First-principles data

Crystal & Space group & Method & Result \\
\hline
Ag3NbS4 & P-43m & r2SCAN+rVV10 & distance between the nearest niobium and sulfur atoms 2.34 Å; distance between the nearest silver and sulfur atoms 2.52 Å \\
MgInF5 & C2/c & r²SCAN & distance between the nearest magnesium and fluorine atoms 1.95 Å; distance between the nearest indium and fluorine atoms 2.01 Å \\
FePO4·H2O & C2/c & r2SCAN+U & distance between the nearest hydrogen and oxygen atoms 1.01 Å; distance between the nearest phosphorus and oxygen atoms 1.53 Å; distance between the nearest iron and oxygen atoms 1.93 Å \\
CaPd3In2 & P63/mmc & r²SCAN & distance between the nearest palladium and indium atoms 2.71 Å; distance between the nearest calcium and palladium atoms 3.05 Å \\
CsAg5Te3 & P42/mnm & r2SCAN+rVV10 & distance between the nearest silver and tellurium atoms 2.77 Å; distance between the nearest cesium and tellurium atoms 3.84 Å \\
tetragonal La2CoO4 & I4/mmm & r2SCAN+U & distance between the nearest cobalt and oxygen atoms 1.94 Å; distance between the nearest lanthanum and oxygen atoms 2.30 Å \\
CdGeN2 & I-42d & r²SCAN & distance between the nearest germanium and nitrogen atoms 1.86 Å; distance between the nearest cadmium and nitrogen atoms 2.27 Å \\
alpha-LiNH2 & I-4 & r²SCAN & distance between the nearest nitrogen and hydrogen atoms 1.02 Å; distance between the nearest lithium and nitrogen atoms 2.04 Å \\
K2MnF4 & I4/mmm & r2SCAN+U & distance between the nearest manganese and fluorine atoms 2.09 Å; distance between the nearest potassium and fluorine atoms 2.57 Å \\
Cs2DyCl5 & Pnma & r2SCAN+rVV10 & distance between the nearest dysprosium and chlorine atoms 2.56 Å; distance between the nearest cesium and chlorine atoms 3.43 Å \\
AgAuP3 & C2/m & r²SCAN & nearest-neighbour P–P distance 2.19 Å; distance between the nearest gold and phosphorus atoms 2.34 Å; distance between the nearest silver and phosphorus atoms 2.41 Å \\
GeTeSe & Immm & r2SCAN+rVV10 & distance between the nearest germanium and selenium atoms 2.42 Å; distance between the nearest germanium and tellurium atoms 2.60 Å \\